Ta3Co5 in Cmmm, -1.2% uniaxial strain along [010] by PET-OMat-S (machine-learned potential) -> ΔE vs. the undeformed cell 1.148 meV atom⁻¹, uniaxial tensile stress (negative in compression) -2.304 GPa
NiCe in Pm-3m by DFT-LDA -> cell volume per atom 18.2 Å^3/atom
Ni₅Pd in P-62m by r²SCAN -> wavenumber of the lowest-lying optical phonon at the Brillouin zone centre (negative if imaginary) 96.44 cm-1
Mo₄La₂O₁₅ in P2₁/c, (001) in-plane biaxial strain of +0.5% by GGA-PBEsol (remark: without LO-TO splitting) -> top zone-centre optical mode 985 cm-1
In₈Co in P-62m, (0001) in-plane biaxial strain of -1.5% by GGA-PBEsol -> cell volume per atom 22.6 Å^3/atom
HfZr₂S₂Se₄ in P3m1 by PBEsol0 -> computed electronic band gap 1.60 eV
ordered Si₀.₅Ge₀.₅ in P-6m2, (10-10) in-plane biaxial strain of +1.5% by PET-MAD-S 1.6 (machine-learned potential) -> ΔE vs. the undeformed cell 5.260 meV atom⁻¹, average in-plane stress (tensile positive) 2.496 GPa
Ni3Cu3Sn2 in Pmmm by HSE -> DOS within ~0.2 eV of E_F 0.373 states/eV per atom
LiSiNO in Pmmn by r²SCAN -> enthalpy of formation -1.85 eV per atom
MnCu2Ga in F-43m by WC (remark: doubtful: it includes the strain energy of another functional's geometry) -> total-energy difference E − E_Fm-3m 11.31 meV atom⁻¹
Bi₃CoMn in Cmmm, in the MnRhBi₃ lattice by GGA-PBEsol (remark: doubtful: it relaxed to a cell whose proportions differ from the given one's by over 8%) -> computed electronic band gap 0.00 eV
ordered AgSn₁.₅Ge₀.₅Te₃ in C2/m by r²SCAN -> DOS within ~0.4 eV of E_F 0.319 states/eV per atom
6H-SiC in P6₃mc by HSE -> computed minimum direct band gap 4.159 eV [experiment: SiC (3C, F-43m): smallest direct gap = 6.0 eV (298 K)]
Cs2Ba2STe2 in C2/m by DFT-LDA (remark: doubtful: it includes the strain energy of another functional's geometry) -> enthalpy of formation -1.42 eV per atom
PdCo₂GeSi₂ in P4/mmm, under 12 GPa pressure by PBEsol+SOC (remark: doubtful: the result may owe much to the strain of another method's geometry) -> DOS within ~0.2 eV of E_F 0.595 states/eV per atom
ordered Ti₀.₇₅Zr₀.₂₅O₂ in P-42m by GW (G0W0@HSE06) -> computed electronic band gap 4.27 eV